Task: estimate the DD-PBE0 on HSE06 geometries result for the carbon-gallium pair (C_N–Ga_Al) in wurtzite aluminium nitride (charge 0, spin 1/2, about C1 symmetry, nucleus: Al with 3 N at 1.87 to 1.92 Å and 1 C at 1.95 Å, 1.95 Å from the atom with the most spin).
Answer: quadrupole coupling eQVzz/h of ²⁷Al 4.05 MHz and net spin on the atom (in its Voronoi cell) 0.026 electrons

Task: estimate the HSE result for interstitial F next to interstitial H in bixbyite In2O3 (Ia-3) (net spin 1 μB at charge +1 and 0 μB at charge 0) (remark: such barriers missed their lab check, and real ones can be far lower).
Answer: classical capture barrier from the configuration-coordinate curves (electron capture at charge +1) 0.29 eV

Q: What does r²SCAN give for an O atom (bonded to 2 In and 2 Zn; 2.85 Å from the defect) at an O vacancy (charge 0; the missing O was bonded to 3 In and 2 Zn; nearest metals Zn at 1.6 Å, In at 1.9 Å, In at 2.4 Å, Zn at 2.4 Å and In at 2.7 Å) in amorphous In-Zn-O with In:Zn = 1:2 (remark: such values missed their lab check; a learned potential made the glass; includes a lasting rearrangement of the glass)?
A: The quadrupole coupling C_Q of ¹⁷O is 3.87 MHz and the field-gradient asymmetry η is 0.64.

Q: What does rev-vdW-DF2 give for the reaction Al(CH3)3* → Al(CH3)2* + CH3* on Rh(211) precovered with 1.7 hfac per nm² (1.78 nm² cell, hfac: hexafluoroacetylacetonate) (remark: this method missed its lab check on clean surfaces' barriers; the layer has a lower arrangement that the search missed; the layer rearranges into a higher form than its reference, and a lower one may exist; the search may have missed a lower arrangement of the layer)?
A: The energy of the transition state relative to the gas-phase reactant is -1.79 eV.

Task: estimate the r2SCAN on r2SCAN+rVV10 geometries result for an S atom (bonded to 6 F) of intact adsorbed SF6 on clean monoclinic ZrO₂(1̄11) slab (coverage 0.75 × 10¹⁴ cm⁻²).
Answer: Bader charge of S (ground state) 3.99 e

Task: estimate the TASK result for N_Si with additional H near the SiO₂/Si(001) interface of model 3 (z = 0.8 Å into amorphous SiO₂, with z = 0 at interface 1) (remark: one site in one model; one charge is only metastable; the passivant doesn't stay bonded at the defect; its rebonding leaves an atom further out short of a bond; its depth differs with its charge; the same calculation in HSE06 missed its lab check).
Answer: transition level above valence band of Si (-1/-2) 2.17 eV

Q: What does GGA-PBEsol give for the Sn_n cluster (n = 4) on silylated α-cristobalite SiO₂(101) (OSiMe3 coverage 2.4 nm⁻², OH coverage 2.4 nm⁻²) (no chemical reaction with the support) (remark: the same calculation in r2SCAN+rVV10 missed its lab check; may include a change of the surface itself)?
A: The energy of the heaped or upright form less the flat-lying form is 0.08 eV.

Task: estimate the HISS result for the platinum-tellurium pair (Pt_Si–Te_Si) in elemental silicon-I (net spin moment: 1 μB for charge +1, 0 μB for charge 0) (remark: the spin is unsure; such values missed their lab check).
Answer: emission width at 0 K (electron capture at charge +1) 0.11 eV and emission width at 0 K (hole capture at charge 0) 0.13 eV

Q: What does r²SCAN give for the hafnium-hydrogen pair (Hf_Ge–Hᵢ) in hexagonal germanium oxide (charge +1, atom: Hf with 4 O at 1.91 to 2.08 Å, part of the defect)?
A: The Bader charge of Hf (ground state) is 2.60 e.

Task: estimate the r2SCAN with semicore states result for an O atom (bonded to 2 Ga and 1 Zn at 1.88 to 1.95 Å) in amorphous In-Ga-Zn-O (In:Ga:Zn = 1:2:1) (defect-free, melt-quenched sample 7) (remark: such values missed their lab check; a learned potential made the glass).
Answer: quadrupole coupling C_Q of ¹⁷O 5.58 MHz

Q: What does BEEF-vdW on rev-vdW-DF2 geometries give for an ordered monolayer of the carboxylic acid C3H6O2 (R-COOH → RCOO* + ½ H2, R = ethyl) on bare (111)-oriented iridium surface (molecules packed at 5.24 per nm², 1 to a cell) (remark: this kind of calculation missed its lab check; such changes were mostly too negative)?
A: The change in work function on coating is -2.11 eV.

Task: estimate the HSE06 on r2SCAN geometries result for an O atom (bonded to 2 In and 1 Zn; to 2 In, 1 Ga and 1 Zn without the defect; 3.29 Å from the defect) at interstitial H (charge -1; as a hydroxyl; nearest metals Ga at 2.5 Å, In at 2.6 Å, Zn at 2.6 Å, Zn at 3.0 Å and In at 3.1 Å) in amorphous In-Ga-Zn-O (In:Ga:Zn = 3:2:1) (remark: such values missed their lab check; a learned potential made the glass; it may ionize in a larger cell; metals trap two of the electrons, and in HSE06 such forms are almost never as stable as charge +1; includes a lasting rearrangement of the glass).
Answer: quadrupole coupling C_Q of ¹⁷O 3.67 MHz